Computed values

compound  space group  theory  remark  alloy formation enthalpy from the R-3m parent compounds Sb2Se2Te and Sb2S2Te [meV/atom]
Sb4SeS3Te2  #6  HSE06  doubtful: it includes the strain energy of another functional's geometry  -4.449